{"compound": "Ru3RhPt2", "space_group": "P3m1, #156", "method": "DFT-LDA", "remark": "doubtful: it includes the strain energy of another functional's geometry", "ΔHf [eV atom⁻¹]": 0.0}